Simulation summary

HSEsol gives magnesium tin phosphide (MgSnP2) [I-42d, #122] a calculated smallest direct band-gap energy Eg,dir of 2.15 eV, a calculated band-gap energy (incl. SOC) of 2.14 eV, a crystal density of 3.48 g/cm³ and a formation energy ΔEcp relative to the most competing phases of 14 meV atom⁻¹.
HSE06 hybrid DFT gives yttrium indium nitride (YInN2) [Pna2_1, #33] a calculated smallest direct band-gap energy Eg,dir of 2.70 eV and a calculated band-gap energy (incl. SOC) of 2.54 eV.